near-interface Zn_Hf in an a-HfO₂/a-In₃GaZn₂O₈ stack, a-HfO₂ side, 2.5 Å from interface 2, site with 7 O nearest neighbors
functional: hybrid DFT (HSE06)
remark: one site in one model; this method missed its lab check
isotropic O-17 hyperfine coupling constant of the atom with the largest spin density, charge state -1: -43.1 MHz

non-crystalline HfO₂ carrying 6.7 fluorine atoms per nm² of surface, C atom (bonded to 2 C and O) of intact adsorbed hexafluoroacetylacetone (enol), adsorbed at a surface density of 0.84 × 10¹⁴ per cm²
functional: r²SCAN on r²SCAN+rVV10 geometries
remark: one small patch, and a learned potential made the glass; the surface is metastable, as it has a lower form; a bond of the surface opens
ground-state partial charge on C from Bader analysis: 0.42 e
final-state partial charge on C from Bader analysis, including the charge of the core hole: -0.54 e
number of electrons gained by the adsorbate on core-hole formation from Bader analysis, which overestimates the charge transfer: 0.25

amorphous multicomponent oxide with In, Ga and Zn cations in a mole ratio of 2:3:1, In atom (bonded to 5 O at 2.04 to 2.27 Å), defect-free, melt-quenched sample 6
functional: DFT (r2SCAN)
remark: such values missed their lab check, which had only other elements; a learned potential made the glass
¹¹⁵In nuclear quadrupole coupling constant (C_Q): -296 MHz
electric-field-gradient (EFG) asymmetry η: 0.60

bare Cu(100), Cl atom (bonded to 4 Cu of the surface) of reacted SiHCl3 (split into Cl2HSi (on Cu) and Cl (on Cu)), coverage 0.99 per nm²
functional: RPBE ΔSCF on r²SCAN+rVV10 geometries
remark: its lab check passed, but had no case like this; other products may be lower
Cl 2p3/2 binding energy (referenced to the Fermi level, calibrated to one measured line): 198.67 eV

cubic rocksalt (B1) GaN with beryllium and tin substituting 12.5% and 12.5% of the cations, respectively, stress-free, Ga₃₆Be₆Sn₆N₄₈ SQS supercell, one configuration
functional: r²SCAN+rVV10
remark: this method missed its lab check
relative energy (wurtzite phase = 0): 756.5 meV per formula unit

substitutional Pb on the Ga site in freestanding GaSe monolayer
functional: dielectric-dependent range-separated hybrid r²SCAN
remark: such values missed their lab check
(1+/0) CTL above the VBM: 1.84 eV
(1+/0) CTL below the CBM: 1.90 eV
vacuum-aligned ε(+1/0): -4.95 eV
(0/1-) CTL above the VBM: 2.49 eV
(0/1-) CTL below the CBM: 1.25 eV
vacuum-aligned ε(0/-1): -4.30 eV

Hf₂Si₂O₅N₂ with an amorphous structure, reaction Hf-O + NH3 → Hf-NH2 + H-O of one molecule with one Hf-O bond, one scissile bond of 2.02 Å selected for a low-lying transition state, with 6 O around the target Hf and 2 Hf around the leaving O, whose other bond is at 104° to it
functional: PBE0-D3(BJ) on r²SCAN+rVV10 geometries
remark: barely checked against measurements; a learned potential made the glass; other bonds change too; probably about 0.2 eV too low, to judge by coupled cluster on molecules; the search is unsure in glasses with a metal; includes a lasting rearrangement of the glass
barrier height ΔE‡ relative to the infinitely separated molecule and glass: -0.29 eV

amorphous In-Ga oxide (In:Ga = 2:1), O atom (neighbours Ga at 1.97 Å (which has 4 O), In at 2.17 Å (5 O), In at 2.22 Å (6 O), In at 2.24 Å (5 O); 2.65 Å from the defect) at an O vacancy (charge 0; the missing O was bonded to 4 In; nearest metals In at 1.8 Å, In at 1.9 Å, In at 2.4 Å, In at 2.5 Å and Ga at 3.5 Å), 1 eV broadening, energy scale calibrated to ZnO's measured peak
functional: LAK with a full core hole on r²SCAN geometries
remark: not checked against measurements; a learned potential made the glass
oxygen K-edge photoabsorption cross section at peak 1 of 3: 1.57 Mb
σ_abs at O K-edge peak 2 of 3: 0.54 Mb
σ_abs at the 3rd of 3 O K-edge peaks: 0.66 Mb

hexagonal La₂O₃ [P-3m1], C_O center, spin magnetic moments of 2 and 1 μB in charge states +2 and +1, respectively
functional: DD-r²SCAN
remark: one charge is never the lowest (negative U); the host also self-traps holes; such values missed their lab check
photoluminescence linewidth at 0 K for recombination of a valence-band hole with the defect in charge state +1: 0.45 eV

Ni₂Al₃ [P-3m1], Mg diffusing by the vacancy mechanism, substitutional on the Al site, paired with an Al vacancy, chemical potentials limited by the elemental phases or spontaneous vacancy formation, competing compounds neglected
functional: optB86b-vdW on r²SCAN geometries
remark: the same calculation in r2SCAN missed its lab check; an upper bound; diffusion in real samples may be far faster
Ea for diffusion, equilibrium cv, Ni-rich: 2.51 eV
Ea for diffusion, equilibrium cv, Al-rich: 3.54 eV

bare InP (110) substrate, O atom (bonded to P and In of the surface) of reacted RuO4 (split into O3Ru (on In and P) and O (on In and P)), adsorbed at a surface density of 0.68 × 10¹⁴ per cm²
functional: HSE06 ΔSCF on r²SCAN+rVV10 geometries
remark: not checked against measurements; other products may be lower
O 1s BE shift (reference: O attached to Ru in RuO₄ vapor): -3.26 eV

amorphous SiO2 of ordinary density, built by bond switching, one Xe atom, at one cell's lowest site, centred 3.2 Å from the nearest atom of the undisturbed glass, closest contact Xe to O 3.27 Å
functional: PBE0-D3(BJ) on r²SCAN+rVV10 geometries
remark: not checked against measurements; the glass is a bond-switching model
gas insertion energy E_ins (w.r.t. the free gas, negative for binding): -0.30 eV

Sn_Ga near the a-SiO₂/a-InGaZnO₄ interface (model 2), 2.5 Å into the amorphous InGaZnO4 from interface 1, at a site bonded to 4 O, Fermi level at the VBM of amorphous InGaZnO4, against grey Sn and α-Ga
functional: DFT (r2SCAN)
remark: one site in one model; includes a wider rearrangement of the stack; not checked against measurements
E_form(q = +1): -0.65 eV

Si(100)-(2×1) with one OH and one H coadsorbed on each dimer in a non-alternating arrangement along the row, C atom (in C6H18N3Sn; bonded to 3 H and N; one of 6 alike) of the adsorbed product of the step O-H* + Sn(NMe2)4 → O-Sn(NMe2)3* + HNMe2, adsorbed at a surface density of 0.85 × 10¹⁴ per cm²
functional: PBEsol ΔSCF on r²SCAN+rVV10 geometries
remark: its lab check passed, but had no case like this; the surface is metastable, as it has a lower form; the product may have lower forms
BE(C 1s) relative to E_vac of the surface prior to adsorption (single-line experimental calibration): 290.59 eV

4H-SiC, B_C-P_Si complex, 4H polytype, charge +1, spin 1/2, on the quasi-cubic site of C and the quasi-cubic site of Si, about C1 symmetry, nucleus: P with 3 C at 1.82 Å and 1 B at 1.87 Å, part of the defect, 1.87 Å from the atom with the most spin
functional: hybrid DFT (HSE06)
remark: the isotropic part lacks core polarization
³¹P HFC Axx (principal value of smallest magnitude): -41.4 MHz
³¹P A-tensor principal component of second-largest magnitude: -43.4 MHz
largest-magnitude eigenvalue of A(³¹P): -46.4 MHz

ordered Hf₀.₅Zr₀.₅O₂ [Pc], Ta_Hf-Hᵢ complex, polar orthorhombic phase, Hf and Zr in alternate (001) planes, charge +1, spin 1/2, about C1 symmetry, nucleus: Zr with 7 O at 2.04 to 2.25 Å, 3.46 Å from the atom with the most spin
functional: hybrid DFT (HSE06)
remark: this charge is never the stable one
atomic spin population (Voronoi partitioning): 0.008 electrons
net s-electron spin within the atom's projector augmented-wave sphere: 0.002 electrons
d contribution to the site's PAW-sphere spin magnetisation: 0.006 electrons

Ag on Ti sites of the (113) twin boundary in the C54 polymorph of TiSi₂, 1.4 solute atoms per nm², with a the shortest axis and c the longest
functional: PBEsol + Landauer transport
remark: the same calculation in r2SCAN missed its lab check on pure metals' clean boundaries; may not be converged
solute-induced increase in specific grain boundary resistance: 0.35 fΩ m²
ASR (area-specific resistance): 2.01 fΩ m²
mean electron reflectivity: 54.6 %
area-normalised Landauer conductance, G/A: 0.2724 ×10¹⁵ S/m²

MoP [P-6m2], vanadium interstitial
functional: DFT (r2SCAN)
remark: not checked against measurements
solution energy of V relative to bulk V: 5.03 eV

amorphous In-Zn oxide (In:Zn = 5:1), In atom (bonded to 6 O at 2.12 to 2.31 Å), defect-free, quenched sample 4
functional: DFT (r2SCAN)
remark: such values missed their lab check, which had only other elements; a learned potential made the glass
¹¹⁵In nuclear quadrupole coupling constant (C_Q): 89 MHz
electric-field-gradient (EFG) asymmetry η: 0.37

GaAl7N8 [Cm], Li on Al's site, an ordered alloy, on the 2a site with 4 N neighbours at a mean 1.90 Å
functional: r²SCAN with HSE06 band edges + a polaron self-interaction correction
remark: a lower state may be missing; the host's gap may be too narrow
(1-/2-) CTL above the VBM: 2.11 eV
(1-/2-) CTL below the CBM: 3.12 eV

H₃PO₄-mediated Si–O bond scission in the SiO₂ model cluster Si(OSiH₃)(OH)₂-OSiH₃ in water, +1 explicit H2O, [etchant] = 1 M, associative route
functional: ωB97M-V/SMD//B3LYP-D4
remark: this method missed its lab check
Gibbs free energy of the product complex relative to the separated reactants at 25 °C: 27.9 kJ/mol

Re [P6₃/mmc], Fe_Re center
functional: RPBE on r²SCAN geometries
Fe magnetic moment: 1.04 μB

amorphous carbon hydrogenated to 36 at.% H (model composition C₉₆H₅₄), reaction C=C + NH3 → C(NH2)-CH of one molecule with one C=C bond, typical-bond average, N = 3
functional: r²SCAN+rVV10
remark: this method missed its lab check on reaction energies; the glass is a bond-switching model
E(product) − E(empty glass) − E(free molecule): 1.11 eV

surface reaction MoCl₄* + SiI₃* → MoCl₃* + SiClI₃* on the mixed Mo/Si-terminated (110) surface of tetragonal MoSi₂
functional: RPBE//rev-vdW-DF2
transition-state energy relative to the separately adsorbed reactants: 1.37 eV

amorphous ternary oxide containing indium and gallium in a mole ratio of 1 to 5, Ga atom (bonded to 5 O at 1.88 to 2.00 Å) (the lower in coupling of 2 such), defect-free, melt-quenched sample 4
functional: HSE06 on r²SCAN geometries
remark: such values missed their lab check; a learned potential made the glass
quadrupole interaction constant C_Q of the ⁷¹Ga nucleus: -24.7 MHz

H₃PO₄-mediated Si–O bond scission in the SiO₂ model cluster Si(OH)₃-OSi(OH)₃ in water, +1 explicit H2O, [etchant] = 1 M, associative route
functional: r²SCAN-D4/SMD//B3LYP-D4
remark: this method missed its lab check; the change with temperature is unreliable
log₁₀(k_TST/s⁻¹) per bond (80 °C, [etchant] = 1 M): 1.6
log₁₀(k_TST/s⁻¹) per bond (160 °C, [etchant] = 1 M): 1.9

amorphous Ga2O3, O atom (bonded to 3 Ga; to 2 Ga without the defect; 2.92 Å from the defect) at an O vacancy (charge +2; the missing O was bonded to 3 Ga; nearest metals Ga at 1.8 Å, Ga at 2.5 Å, Ga at 2.5 Å, Ga at 2.5 Å and Ga at 3.1 Å)
functional: HSE06 on r²SCAN geometries
remark: such values missed their lab check; a learned potential made the glass; includes a lasting rearrangement of the glass
oxygen-17 quadrupolar coupling C_Q: 5.69 MHz

ZrO₂:(Ge,Ce) in the polar Pca2₁ phase, on 6.25% and 6.25% of cation sites respectively, mechanically free, single Zr₂₈Ge₂Ce₂O₆₄ SQS, monodomain, long axis as 1, polarization as 3, sign of P taken from the fluorite reference
functional: hybrid DFT (HSE06)
remark: not checked against measurements; the polar phase is strongly distorted
elastic tensor component C44: 61 GPa
elastic tensor component C55: 17 GPa
elastic tensor component C66: 77 GPa

interstitial O in the subsurface region of the N-terminated ε-TaN (10-11) surface, weakest-bound of 8 O_ads per cell (9.5 nm⁻²) taken to its lowest-energy site with depth between 2.15 and 4.3 Å, the rest remaining O_ads
functional: rev-vdW-DF2
remark: this method missed its lab check on pure metals; the layer reconstructs the surface, and other reconstructions may be lower; a whole plane shifted sideways, so it may depend on the slab's size; metastable, as a structure with a displaced host atom lies lower; reference state: metastable, as a structure with a displaced host atom lies lower
relative energy vs. surface O: 1.15 eV

bare WC(0001), ending in W, ordered monolayer of the carboxylic acid C7H6O2 (R-COOH → RCOO* + ½ H2, R = phenyl), 4.55 molecules per nm², 2 per cell
functional: BEEF-vdW on rev-vdW-DF2 geometries
remark: not checked against measurements
grafting energy per molecule from the vapour onto the ungrafted surface (favourable when negative): -1.98 eV
work function of the unfunctionalized surface: 5.11 eV

amorphous ternary oxide containing gallium and zinc in a mole ratio of 1 to 2, Ga atom (neighbours O at 1.84, 1.86 and 1.91 Å; H at 1.58 Å; nearest metal Zn at 2.96 Å; 1.58 Å from the defect) at an O vacancy holding one H (charge +1; as H on metal; the missing O was bonded to 1 Ga and 3 Zn; nearest metals Ga at 1.7 Å, Zn at 2.2 Å, Zn at 2.3 Å, Zn at 2.6 Å and Zn at 3.4 Å)
functional: LAK on r²SCAN geometries
remark: such values missed their lab check; a learned potential made the glass; the sign means little, as η is near 1
quadrupole interaction constant C_Q of the ⁷¹Ga nucleus: 18.6 MHz
electric-field-gradient (EFG) asymmetry η: 0.98

beta-Si₃N₄, Al_Si-C_Si complex, spin magnetic moments of 2 and 1 μB in charge states +1 and 0, respectively
functional: hybrid DFT (HSE06)
remark: the same atoms are lower as another defect; from an extrapolated curve; such barriers missed their lab check, and real ones can be far lower
Marcus barrier for hole capture in charge state 0: 0.15 eV